| formula | space group | case | functional | remark | result |
|---|---|---|---|---|---|
| HfTiO4 | P21212 | - | PBE | - | harmonic average of the effective mass of holes over crystal directions 2.101 m0 |
| GeSnI4 | - | 2D slab | PBE+D3(BJ) | doubtful | harmonic average of the effective mass of holes over crystal directions 1.196 m0 |
| AlNbO4 | P-4m2, #115 | - | r2SCAN | doubtful | harmonic average of the effective mass of holes over crystal directions 1.072 m0 |
| rutile SnO2 | P42/mnm | - | r2SCAN | - | harmonic average of the effective mass of holes over crystal directions 1.426 m0 |
| LaLuAl2O6 | I-42m, #121 | (100)-plane biaxial strain: -2.4% | PBEsol | - | harmonic average of the effective mass of holes over crystal directions 1.007 m0; average in-plane stress (σ_xx + σ_yy)/2 (tensile > 0) -11.69 GPa |
| Sr3HfZrO7 | I4mm, #107 | - | PBE | - | harmonic average of the effective mass of holes over crystal directions 1.370 m0 |
| Pb2BiTaO6 | Pmm2, #25 | - | PBE | - | harmonic average of the effective mass of holes over crystal directions 1.305 m0 |
| Si5GeN8 | Cc, #9 | [001], [010] shear strain component = +2.25% | PBE+D3(BJ) | doubtful | harmonic average of the effective mass of holes over crystal directions 1.417 m0 |
| TiSiO4 | Cmmm, #65 | - | LDA | - | harmonic average of the effective mass of holes over crystal directions 1.778 m0; isotropic shear modulus μ (Hill approximation) 152.7 GPa; polycrystalline Young's modulus (Hill) 386.5 GPa |
| Sc2GaAlO6 | P-6m2, #187 | - | r2SCAN | - | harmonic average of the effective mass of holes over crystal directions 1.132 m0 |
| NaLiS2 | P3m1 | +0.75% biaxial strain in the (0001) plane | PBE+D3(BJ) | - | harmonic average of the effective mass of holes over crystal directions 1.498 m0 |
| HfZr3O8 | P-4m2 | - | PW91 | doubtful | harmonic average of the effective mass of holes over crystal directions 1.248 m0 |
| Ba3Zr2S7 | I4/mmm | - | r2SCAN+D3(BJ)-ATM | - | harmonic average of the effective mass of holes over crystal directions 0.816 m0 |
| Al2SeS | R3m, #160 | - | PBE+D3 | - | harmonic average of the effective mass of holes over crystal directions 0.573 m0 |
| colquiriite LiCaAlF6 | - | (0001)-plane biaxial strain: +0.75% | PBEsol | doubtful | harmonic average of the effective mass of holes over crystal directions 7.518 m0 |
| SnC7 | P-43m, #215 | same cell size and shape as GeC7 | PBE+D3(BJ) | - | harmonic average of the effective mass of holes over crystal directions 0.378 m0 |
| Cs2TiCl6 | Fm-3m | at 6 GPa | TPSS | doubtful | harmonic average of the effective mass of holes over crystal directions 1.572 m0 |
| Mo2S3Se | P3m1, #156 | - | LDA | - | harmonic average of the effective mass of holes over crystal directions 0.831 m0 |
| RbI | Pm-3m, #221 | same cell size and shape as CsI | PBEsol+SOC | doubtful | harmonic average of the effective mass of holes over crystal directions 1.968 m0 |
| Ge3SSeTe | I4mm | - | PBEsol | doubtful: the gap is so narrow that the bands may be inverted | harmonic average of the effective mass of holes over crystal directions 0.121 m0 |
| Mg2ZrTiO6 | Pmm2 | - | PW91 | doubtful | harmonic average of the effective mass of holes over crystal directions 1.393 m0 |
| In2GaAlO6 | P-6m2, #187 | (0001)-plane biaxial strain: -1.5% | r2SCAN | doubtful | harmonic average of the effective mass of holes over crystal directions 2.132 m0 |
| Sc2O3 | C2/m, #12 | - | PBEsol | - | harmonic average of the effective mass of holes over crystal directions 2.574 m0; highest phonon frequency at q = 0 for the cell used in the calculation 664.9 cm^-1 |
| MgHf2O5 | Cmcm | +0.75% uniaxial strain along [001] | PBE | doubtful | harmonic average of the effective mass of holes over crystal directions 1.069 m0 |
| ScGa2In3N6 | C2/m, #12 | - | LDA | - | harmonic average of the effective mass of holes over crystal directions 0.593 m0 |
| Li6CaCl8 | Fm-3m, #225 | - | PBEsol | - | harmonic average of the effective mass of holes over crystal directions 1.148 m0 |
| KTaO3 | Pm-3m | -1.5% uniaxial strain along [111] | r2SCAN | doubtful | harmonic average of the effective mass of holes over crystal directions 1.469 m0 |
| ZrGeO4 | Pmn21 | - | r2SCAN | - | harmonic average of the effective mass of holes over crystal directions 1.802 m0 |
| CdSnZn2O4 | Imm2, #44 | - | mBJ | - | harmonic average of the effective mass of holes over crystal directions 0.501 m0 |
| zhangpeishanite (BaFCl) | - | uniaxial strain ε = -0.5% along [110] | AM05 | - | harmonic average of the effective mass of holes over crystal directions 1.605 m0; energy difference ΔE with respect to the unstrained lattice 0.131 meV per atom; uniaxial stress σ (positive in tension) -0.246 GPa |
| Al4P3Sb | R3m, #160 | uniaxial strain ε = -2% along [0001] | PBE | doubtful: the gap is so narrow that the bands may be inverted | harmonic average of the effective mass of holes over crystal directions 0.283 m0 |
| WMo3S8 | Pmm2, #25 | (010)-plane biaxial strain: +1.5% | GFN1-xTB (tight binding) | doubtful: it relaxed to a cell whose proportions differ from the given one's by over 8% | harmonic average of the effective mass of holes over crystal directions 0.883 m0; energy difference ΔE with respect to the unstrained lattice 4.784 meV per atom; average in-plane stress (σ_xx + σ_yy)/2 (tensile > 0) 2.853 GPa |